Calculated properties

ωB97X-D3(BJ) gives the oxidative addition (OA) saddle point of the gas-phase reaction RhCl(PF3) + HF → RhHClF(PF3) (along the triplet reaction coordinate) an imaginary frequency magnitude of 990 1/cm, a q_Hirshfeld (first reactant fragment) of 0.22 e and an α minus β electron population on the first reactant's atoms of 1.88. ωB97X-D3(BJ) predicts that the transition state of the gas-phase abstraction Ir(acac)(cod) + CH3 → Ir(cyclo[CH2CH2CHCHCH2CHCHCH])(acac) + CH4 (doublet path; acac: acetylacetonate, cod: 1,5-cyclooctadiene) has an imaginary frequency magnitude of 1597 1/cm, a q_Hirshfeld (first reactant fragment) of 0.03 e and an α minus β electron population on the first reactant's atoms of 0.46. ωB97X-D3(BJ) predicts that the transition state of the gas-phase protolysis TaH3Cp2 + CH3CH2OH → TaH2(CH3CH2O)Cp2 + H2 (on the singlet potential energy surface) has an imaginary frequency magnitude of 744 1/cm, a length of the additional Ta-H bond between the two reactants of 2.12 Å, an order of the additional tantalum-hydrogen bond between the two reacting species from Mayer analysis of 0.20 and a q_Hirshfeld (first reactant fragment) of 0.20 e. B3LYP-D4/C-PCM predicts that transition state 2 along the aqueous HCl pathway cleaving Ti-O in Ti(OH)3-OSi(OH)3, a cluster representing a silicate of Ti (3 further explicit waters, etchant at 1 mol/L, its parts already together, a path on which the metal first binds the new group; at this point: H transfer) has an imaginary frequency magnitude of 549 1/cm.